First-principles data

[PBEsol] Mg4Sc6HfZr (I4/mmm), +2% biaxial strain parallel to (001), zero out-of-plane strain: computed bandgap energy = 0.00 eV
[PBEsol] cubic perovskite BaNbO3, under biaxial strain of -2% in the (110) plane: D(E) averaged from about 0.2 eV below to about 0.2 eV above E_F = 0.235 states/eV per atom, E_strain = 11.54 meV per atom, mean in-plane normal stress in the tension-positive convention = -6.952 GPa